DFT results

crystal; symmetry; theory; cell volume per atom [Å³/atom]
Au₄PbSiP₄; Amm2, #38; DFT-PBE; 20.8